BiMg2ScMo6O24 [Pc, monoclinic]; hybrid DFT (HSE06); calculated VBM–CBM gap 3.21 eV
Sr5GdYAl(BNO2)(BO3)5 [P1, triclinic]; hybrid DFT (HSE06); calculated VBM–CBM gap 5.20 eV
ordered Ga0.5Al0.5Te [Cmc21, orthorhombic]; an optimally tuned hybrid with spin-orbit coupling; calculated VBM–CBM gap 2.30 eV
WMoTe4 [P-6m2]; hybrid DFT (HSE06); calculated VBM–CBM gap 1.20 eV
Cs3HfIBr6 [P4/mbm, tetragonal]; hybrid DFT (HSE06); calculated VBM–CBM gap 3.86 eV
Ti2CBi [R-3m, rhombohedral]; hybrid DFT (HSE06); calculated VBM–CBM gap 0.00 eV
Sc2O3 [Pbcn]; hybrid DFT (HSE06); calculated VBM–CBM gap 5.40 eV; vs measured: Sc2O3 (bixbyite, Ia-3): band gap 6.3 eV
RuIr8(NH3)2(AsS)8(S2) [P21/c]; hybrid DFT (HSE06); calculated VBM–CBM gap 1.35 eV
Rb2CoSe2 [Ibam, orthorhombic]; hybrid DFT (HSE06); calculated VBM–CBM gap 3.32 eV
KGaS2 [I-42d, tetragonal]; hybrid DFT (HSE06); calculated VBM–CBM gap 3.70 eV
SrBe3O4 [P6322, hexagonal]; hybrid DFT (HSE06); calculated VBM–CBM gap 5.81 eV
Dy2O3 [P-3m1]; hybrid DFT (HSE06) (remark: 4f levels left out); calculated VBM–CBM gap 5.75 eV; vs measured: Dy2O3 (Ia-3): band gap 4.9 eV
MnPt4Ga2 [Ibam, orthorhombic]; DFT (r2SCAN); calculated VBM–CBM gap 0.00 eV
Li4Cd2P2Se [P-3m1, trigonal]; DD-RSH-CAM with spin-orbit coupling; calculated VBM–CBM gap 2.35 eV
1T-GeS2; hybrid DFT (HSE06); calculated VBM–CBM gap 1.45 eV; vs measured: GeS2 (amorphous): optical gap 3.2 eV (298 K, approximate)
α-NaAlO2 [R-3m, rhombohedral]; DD-r2SCANH; calculated VBM–CBM gap 9.10 eV
Cu4Be3Sn [P4/nmm, tetragonal]; r2SCAN+rVV10; calculated VBM–CBM gap 0.00 eV
MnV2O3 [Cmcm, orthorhombic]; hybrid DFT (HSE06); calculated VBM–CBM gap 2.84 eV
Li3AlO2 [P-3m1, trigonal]; DFT (r2SCAN); calculated VBM–CBM gap 0.00 eV
Ag8Mg16Ga7SnPS31 [Cm, monoclinic]; r2SCANh; calculated VBM–CBM gap 1.80 eV
Rb2NaGdH6 [Fm-3m, cubic]; hybrid DFT (HSE06); calculated VBM–CBM gap 3.57 eV
HfRuTe [F-43m]; hybrid DFT (HSE06); calculated VBM–CBM gap 0.83 eV
BaCd2ZnTe4 [I-4]; HSE06+D3; calculated VBM–CBM gap 0.19 eV
Be2SnSiAs4 [I-4]; r2SCAN+rVV10; calculated VBM–CBM gap 0.91 eV